Simulation summary

* Cu4As (I4/m): r²SCAN nearest neighbours (Cu–Cu) 2.55 Å, nearest neighbours (Cu–As) 2.57 Å